{"formula": "FeGa2Si", "sg": "P63/mmc", "xc": "DFT (LDA)", "density of states within about 0.2 eV of the Fermi level [states/eV per atom]": 0.410}
{"formula": "orthorhombic Ga2AlPBi2", "sg": "No. 44", "xc": "LAK", "density of states within about 0.2 eV of the Fermi level [states/eV per atom]": 0.019}